Simulation summary

According to HISS, a P vacancy near the interface between HfO$_{2}$ and In-terminated InP(001) (2.0 Å into the InP from interface 2, the lower cation-terminated (001) face of InP against HfO2, at a site bonded to 4 In) (remark: one site in one model; one charge is only metastable; includes a wider rearrangement of the stack; the same calculation in HSE06 missed its lab check) has a transition level above valence band of InP (-1/-2) of 2.18 eV.